{"compound": "8H-ZnS", "system": "Bi-for-S substitution (site 1 of 4), 1 in 32", "method": "SevenNet-l3i5 (machine-learned potential)", "energy of substitution [eV]": 3.50}
{"compound": "Ba2HfOS3", "space_group": "Immm, No. 71", "system": "(0 1 0) surface, 10.0 Å film", "method": "HSE06", "surface formation energy [J/m^2]": 0.61}